Calculated properties

1. Ge2Si(100) surface in #10, H-capped slab of thickness 10.3 Å: HSE12s electron affinity 3.2 eV
2. zinc molybdate in #15, two-dimensional structure, 1 monolayer: vdW-DF-C09 electron affinity 4.8 eV
3. silicon diarsenide, neutral vacant silicon site (VSi) (site 1 of 2) in a sheet, supercell size: 48 atoms: DFT (PBEsol) electron affinity 4.6 eV
4. HgZnTe2(110) surface in #122, thickness t = 13.4 Å: MS-B86bl electron affinity 4.0 eV
5. lead(IV) oxide(110) surface in #87, thickness t = 15.9 Å: hybrid DFT (HSE06) electron affinity 7.2 eV
6. antimony tritelluride, sulfur dopant on a tellurium site (STe) (3-fold site) in a sheet, sublattice concentration 1/36: DFT (LDA) electron affinity 4.5 eV
7. Li2CaBr4(110) surface in #12, thickness t = 4.0 Å: DFT (r2SCAN) electron affinity 2.3 eV
8. PbBi2Po4 in #166, two-dimensional structure, 1 monolayer: rVV10 electron affinity 4.6 eV
9. LiSnAs(10-11) surface in #166, thickness t = 14.4 Å: DFT (LDA) electron affinity 3.4 eV
10. Ag2TeS3(010) surface in #9, thickness t = 11.4 Å: HISS+SOC electron affinity 3.2 eV
11. CdHg4SeTe4(010) surface in #44, thickness t = 4.6 Å: DFT (LDA) electron affinity 4.2 eV
12. chromium(III) iodide in #148, two-dimensional structure, 2L: r²SCAN+rVV10 electron affinity 4.7 eV